{"compound": "BiInO₃", "space_group": "R3c", "method": "r2SCAN+rVV10", "mass per unit volume [g/cc]": 8.67, "formation energy ΔEcp relative to the most competing phases [meV/atom]": 25, "cohesive energy per atom [eV per atom]": 4.32}
{"compound": "BaGe(AsO₄)₂", "space_group": "C2/m", "method": "DFT-HSE06", "mean atomic volume [A^3/atom]": 14.2}
{"compound": "Hf₂TiN(131) surface", "space_group": "C222₁", "method": "DFT-r2SCAN", "surface energy [J m-2]": 2.17}
{"compound": "Hf3Ni5", "space_group": "Cmcm", "method": "DFT-r2SCAN", "theoretical band gap [eV]": 0.00}
{"compound": "Sr₂Pr₂NiCrO₈", "space_group": "Amm2", "method": "r2SCAN+rVV10", "electron effective mass for density of states calculations [m0]": 3.32, "hole density-of-states effective mass [m0]": 1.64, "minimum energy separation to the next conduction band for states near the CBM [eV]": 1.87, "m*e along the lightest axis [m0]": 1.96, "heaviest principal electron mass [m0]": 23.32, "energy separation between the CBM and the opposite-spin conduction band edge [eV]": 1.35}
{"compound": "Sc4BSe3", "space_group": "Cmmm", "method": "DFT-r2SCAN", "magnetization M [μ_B/atom]": 0.00}
{"compound": "Li₂BaMg(PO₄)₂", "space_group": "P3̄", "method": "DFT-r2SCAN", "theoretical band gap [eV]": 6.80}
{"compound": "SnO(SO4)", "space_group": "C2/c", "method": "DFT-HSE06", "theoretical band gap [eV]": 4.94}